Relaxed structures from a DFT study of gaseous MoCl5(py); name: pentachloro(pyridine)molybdenum

They can include metastable forms and fragments. An ion may have rearranged or come apart. Learned potentials proposed many of the starting structures.

The neutral form of MoCl5(py) (5 C, 5 Cl, 5 H, 1 Mo and 1 N atoms, doublet), relaxed in ωB97X-D3(BJ):
17
pbc="F F F"
Mo 1.839 0.178 1.571
Cl 0.138 -0.223 3.007
Cl 1.433 2.444 1.75
Cl 3.538 0.338 3.016
Cl 2.2 -2.093 1.359
Cl 2.948 0.526 -0.37
C -0.207 1.039 -0.713
C -1.253 0.977 -1.626
C -2.003 -0.195 -1.712
C -1.675 -1.261 -0.877
C -0.617 -1.117 0.013
N 0.103 0.011 0.089
H 0.408 1.933 -0.611
H -1.468 1.841 -2.257
H -2.831 -0.276 -2.421
H -2.228 -2.202 -0.905
H -0.325 -1.922 0.687

The cation of MoCl5(py) (5 C, 5 Cl, 5 H, 1 Mo and 1 N atoms, charge +1, singlet), relaxed in ωB97X-D3(BJ):
17
pbc="F F F"
Mo 1.516 0.089 1.948
Cl 2.048 -1.968 1.258
Cl -0.268 -0.751 2.999
Cl 2.853 0.173 3.662
Cl 2.935 0.907 0.429
Cl 0.622 2.124 2.175
C 0.008 1.044 -0.722
C -0.832 1.035 -1.826
C -1.614 -0.093 -2.072
C -1.519 -1.172 -1.194
C -0.654 -1.086 -0.113
N 0.098 0.003 0.125
H 0.629 1.913 -0.508
H -0.866 1.909 -2.48
H -2.286 -0.13 -2.933
H -2.107 -2.081 -1.337
H -0.562 -1.916 0.588

The anion of MoCl5(py) (5 C, 5 Cl, 5 H, 1 Mo and 1 N atoms, charge -1, triplet), relaxed in ωB97X-D3(BJ):
17
pbc="F F F"
Mo 1.835 0.177 1.584
Cl 1.09 2.404 2.079
Cl 2.878 0.965 -0.352
Cl 3.559 0.344 3.063
Cl 0.17 -0.671 2.984
Cl 2.457 -2.061 0.987
C -0.332 1.094 -0.559
C -1.381 1.036 -1.473
C -1.991 -0.193 -1.72
C -1.529 -1.318 -1.039
C -0.478 -1.172 -0.137
N 0.102 0.01 0.091
H 0.183 2.026 -0.321
H -1.705 1.948 -1.979
H -2.816 -0.273 -2.435
H -1.97 -2.304 -1.197
H -0.07 -2.014 0.424

The neutral form of MoCl4(py) (5 C, 4 Cl, 5 H, 1 Mo and 1 N atoms, triplet), relaxed in ωB97X-D3(BJ):
16
pbc="F F F"
Mo 0.117 -1.557 -2.022
Cl 2.357 -1.333 -2.087
Cl -0.809 -3.016 -0.582
Cl 0.038 -2.976 -3.812
Cl -1.177 0.02 -2.97
C -1.112 0.128 0.296
C -1.28 0.957 1.397
C -0.152 1.523 1.99
C 1.099 1.232 1.453
C 1.178 0.392 0.346
N 0.095 -0.152 -0.223
H -1.971 -0.333 -0.195
H -2.285 1.15 1.778
H -0.248 2.181 2.858
H 2.015 1.647 1.879
H 2.137 0.138 -0.106

The cation of MoCl4(py) (5 C, 4 Cl, 5 H, 1 Mo and 1 N atoms, charge +1, doublet), relaxed in ωB97X-D3(BJ):
16
pbc="F F F"
Mo 0.089 -1.558 -1.998
Cl 2.269 -1.36 -2.095
Cl -0.662 -3.007 -0.544
Cl -0.012 -2.941 -3.721
Cl -1.02 0.054 -2.973
C -1.131 0.116 0.29
C -1.295 0.948 1.384
C -0.163 1.521 1.971
C 1.088 1.232 1.432
C 1.171 0.385 0.332
N 0.082 -0.164 -0.232
H -1.996 -0.345 -0.19
H -2.299 1.143 1.767
H -0.259 2.181 2.837
H 2.003 1.654 1.852
H 2.135 0.141 -0.112

The anion of MoCl4(py) (5 C, 4 Cl, 5 H, 1 Mo and 1 N atoms, charge -1, quartet), relaxed in ωB97X-D3(BJ):
16
pbc="F F F"
Mo -0.578 -1.178 -2.117
Cl 0.874 -3.038 -1.66
Cl -2.4 -2.384 -1.116
Cl -2.098 0.544 -2.827
Cl 1.179 -0.104 -3.358
C 0.172 1.131 -0.349
C 0.497 1.821 0.814
C 0.551 1.124 2.022
C 0.276 -0.243 2.023
C -0.042 -0.868 0.822
N -0.089 -0.185 -0.332
H 0.112 1.61 -1.327
H 0.704 2.892 0.763
H 0.803 1.642 2.952
H 0.305 -0.831 2.943
H -0.268 -1.933 0.747
